Crystal; Method; Ru-H distance in the transition state (breaking bond) [Å]; Magnitude of the transition state's imaginary frequency (rigid slab) [cm-1]; Net Bader charge on the adsorbate in the transition state [e]; Zero-point correction to the forward barrier [eV]
the reaction RuHF4* → RuF4* + H* on Al-terminated RuAl(100); rev-vdW-DF2; 1.96; 665; -3.17; -0.03
RuH(PF3)2* → Ru(PF3)2* + H* on Ru(0001); rev-vdW-DF2; 2.56; 390; -0.39; 0.00